| crystal | symmetry | case | method | result |
|---|---|---|---|---|
| orthorhombic Co2CuGe2 | Pmma | - | r2SCAN+DMFT at 600 K with a fixed double counting | sensitivity of the electrical resistivity to a factor-of-ten decrease in the assumed scattering rate 82 % |
| FeZn7 | Fm-3m | - | r2SCAN+DMFT at 600 K with a fixed double counting | sensitivity of the electrical resistivity to a factor-of-ten decrease in the assumed scattering rate 49 % |
| orthorhombic Ge6LaMn6 | Cmmm | j: 0.55, double counting: fixed, bands: r2scan, kelvin: 600 | r2SCAN+DMFT at 600 K with J = 0.55 eV and a fixed double counting | sensitivity of the electrical resistivity to a factor-of-ten decrease in the assumed scattering rate 5 %; DMFT-calculated S²/ρ in the PM phase at 600 K 0.3 μW/(cm K²); paramagnetic DMFT electronic thermal conductivity at 600 K 7.7 W/mK |
| D03-ordered triiron aluminide | - | j: 0.3, double counting: fixed, bands: r2scan, kelvin: 300 | r2SCAN+DMFT at 300 K with J = 0.3 eV and a fixed double counting | sensitivity of the electrical resistivity to a factor-of-ten decrease in the assumed scattering rate 43 %; DMFT-calculated S²/ρ in the PM phase at 300 K 0.0 μW/(cm K²); paramagnetic DMFT electronic thermal conductivity at 300 K 7.0 W/mK |
| Mn2Co3Si | P63/mmc | double counting: fixed, bands: r2scan, kelvin: 600 | r2SCAN+DMFT at 600 K with a fixed double counting | sensitivity of the electrical resistivity to a factor-of-ten decrease in the assumed scattering rate 5 %; DMFT-calculated S²/ρ in the PM phase at 600 K 0.1 μW/(cm K²); paramagnetic DMFT electronic thermal conductivity at 600 K 13.2 W/mK |
| tetragonal MnO6RuSr2 | I4/m | - | PBEsol+DMFT at 600 K | sensitivity of the electrical resistivity to a factor-of-ten decrease in the assumed scattering rate 4 %; paramagnetic DMFT electronic thermal conductivity at 600 K 0.6 W/mK |
| monoclinic LiO6Ti3 | Cm | double counting: fixed, bands: r2scan, kelvin: 600 | r2SCAN+DMFT at 600 K with a fixed double counting | sensitivity of the electrical resistivity to a factor-of-ten decrease in the assumed scattering rate 52 % |
| hexagonal Al2Fe3Ge | P63/mmc | - | r2SCAN+DMFT at 600 K with a fixed double counting | sensitivity of the electrical resistivity to a factor-of-ten decrease in the assumed scattering rate 6 %; electron thermal conductivity at 600 K from dynamical mean-field theory 9.2 W/mK |
| cubic AlCo2Fe | Fm-3m | j: 0.5, double counting: fixed, bands: r2scan, kelvin: 600 | r2SCAN+DMFT at 600 K with J = 0.5 eV and a fixed double counting | sensitivity of the electrical resistivity to a factor-of-ten decrease in the assumed scattering rate 8 %; DMFT-calculated S²/ρ in the PM phase at 600 K 6.5 μW/(cm K²); paramagnetic DMFT electronic thermal conductivity at 600 K 9.1 W/mK |
| cubic Ca4O19Ru6 | I23 | - | r2SCAN+DMFT at 600 K | sensitivity of the electrical resistivity to a factor-of-ten decrease in the assumed scattering rate 18 %; paramagnetic DMFT electronic thermal conductivity at 600 K 5.6 W/mK |
| W3MnB4 | Pmm2 | - | r2SCAN+DMFT at 600 K with a fixed double counting | sensitivity of the electrical resistivity to a factor-of-ten decrease in the assumed scattering rate 28 %; DMFT-calculated S²/ρ in the PM phase at 600 K 0.1 μW/(cm K²); paramagnetic DMFT electronic thermal conductivity at 600 K 21.4 W/mK |
| tetragonal CFe6Ga2 | P4/mmm | - | r2SCAN+DMFT at 600 K with a fixed double counting | sensitivity of the electrical resistivity to a factor-of-ten decrease in the assumed scattering rate 9 %; DMFT-calculated S²/ρ in the PM phase at 600 K 0.1 μW/(cm K²); paramagnetic DMFT electronic thermal conductivity at 600 K 10.8 W/mK |